| Formula | Space group | Case | Theory | Remark | Result |
|---|---|---|---|---|---|
| GaAl3Hg2Se4Te4 | C2 | - | GAM | doubtful: it includes the strain energy of another functional's geometry | ΔE_mix vs. C2 HgGa2Se2Te2 and C2 HgAl2Se2Te2 -0.120 meV/atom |
| IrCu2Al3 | P4/mmm | neutral Ir-on-Cu antisite, 24-atom cell, from the pure elements | PBEsol | - | formation energy E_f -1.7 eV |